formula & system & theory & remark & initial-state O 1s core-level shift (CLS) from the mean O binding energy in the defect-free film [eV] & O 1s binding energy shift without final-state effects, relative to the same atom in the absence of the defect [eV] \\
\hline
reduced-density amorphous InGaZnO$_4$ (ρ = 4.75 g cm⁻³) & O atom (bonded to 1 In and 2 Ga; 3.79 Å from the defect) at interstitial H (charge -1; as H on metal; nearest metals Zn at 1.7 Å, In at 2.2 Å, In at 2.2 Å, Ga at 2.9 Å and In at 3.3 Å) & r²SCAN & not checked against measurements; a learned potential made the glass; usually not the lowest form at this charge; includes a lasting rearrangement of the glass; without the cell's charged background, about 0.2 eV higher per unit of positive charge; with the core hole its sign may differ & -0.13 & -0.07 \\